Simulation summary

4H-SiC in P63mc, defect pair of an interstitial O atom and a Ti-on-Si substitution (O(i)–Ti(Si)), 4H polytype, charge -1, spin 1/2, on the quasi-cubic site of Si, about Cs symmetry, nucleus: Ti with 1 O at 1.95 Å and 4 C at 2.03 to 2.08 Å, part of the defect and with the most spin / PBEsol on HSE06 geometries (remark: transition-metal guests' couplings missed their lab check; this charge is never the stable one; sensitive to the k-mesh; rough, as it's sensitive to the k-mesh; the orbital term is left out, and may be large) / A_dip(⁴⁷Ti) (A∥ = A_iso + 2A_dip): -6.97 MHz